Simulation summary

Within MS1, Zn substituting for Pd in Ca4PdAg (P4/mcc) (1 in 4) (remark: doubtful: it includes the strain energy of another functional's geometry) is found to have a substitution energy of 1.06 eV. Pb substituting for In (site 7 of 7) in In7AsSb6 (Cm) (1 in 21) was studied in DFT-LDA (remark: doubtful: it includes the strain energy of another functional's geometry), where its substitution energy equals 0.93 eV. Within r2SCAN+SOC, Sn incorporated on the Al sublattice in ScAl<sub>2</sub>Si (No. 123) (substituted fraction x = 1/16) is found to have a substitution energy of 0.54 eV. Within GGA-PBEsol, Zr incorporated on the Hf sublattice in HfVMn<sub>4</sub> (No. 216) (substituted fraction x = 1/4) is found to have a substitution energy of 0.25 eV. Within WC, Hf incorporated on the Zr sublattice (11-fold site) in Zr<sub>6</sub>AuBi<sub>2</sub> (No. 157) (substituted fraction x = 1/18) (remark: doubtful: it includes the strain energy of another functional's geometry) is found to have a substitution energy of 0.39 eV. Within r²SCAN, F incorporated on the O sublattice (5-fold site) in La<sub>2</sub>Cu<sub>2</sub>O<sub>5</sub> (No. 8) (substituted fraction x = 1/20) (remark: doubtful: the cells may be in different spin or electronic states, so their differences needn't come from the stated change) is found to have a substitution energy of -1.75 eV. Ga incorporated on the Si sublattice (next to 2 Ge and 8 W) in ordered W<sub>5</sub>Ge<sub>0.5</sub>Si<sub>2.5</sub> (No. 5) (substituted fraction x = 1/10) was studied in r²SCAN, where its substitution energy equals 0.41 eV. Within MS-PBEl, Zn incorporated on the Ti sublattice in D019 Ti<sub>3</sub>Al (substituted fraction x = 1/18) (remark: doubtful: it includes the strain energy of another functional's geometry) is found to have a substitution energy of 0.24 eV. B incorporated on the N sublattice in Hf<sub>2</sub>InN (No. 166) (substituted fraction x = 1/7) was studied in DFT-LDA (remark: doubtful: it includes the strain energy of another functional's geometry), where its substitution energy equals 2.73 eV. Within MACE-MPA-0 (machine-learned potential), Cd incorporated on the Pt sublattice (next to 3 Pt and 3 Te) in mitrofanovite Pt<sub>3</sub>Te<sub>4</sub> (substituted fraction x = 1/12) is found to have a substitution energy of 1.20 eV. N incorporated on the P sublattice in In<sub>6</sub>PAs<sub>2</sub>Sb<sub>3</sub> (No. 156) (substituted fraction x = 1/4) was studied in HSE (remark: doubtful: it includes the strain energy of another functional's geometry), where its substitution energy equals 2.43 eV. Within BEEF-vdW, Pd substituting for Ag (next to 10 Ag and 2 Pt) in PtAg8 (I4/mmm) (1 in 24) (remark: doubtful: it includes the strain energy of another functional's geometry) is found to have a substitution energy of -0.17 eV. Within PET-OMat-S (machine-learned potential), Co substituting for Ni in NiCu2Al2 (R-3m) (1 in 7) is found to have a substitution energy of 0.43 eV. Within GGA-PBEsol, S incorporated on the O sublattice in ordered K<sub>0.25</sub>Li<sub>0.75</sub>TaO<sub>3</sub> (No. 204) (substituted fraction x = 1/24) is found to have a substitution energy of 4.33 eV. Within HSE, Bi incorporated on the Sn sublattice (site 1 of 3) in Sn<sub>3</sub>Sb<sub>4</sub> (No. 12) (substituted fraction x = 1/18) is found to have a substitution energy of 0.21 eV. Au substituting for Ru in Ru2Al3 (I4/mmm) (1 in 18) was studied in r²SCAN, where its substitution energy equals 0.72 eV.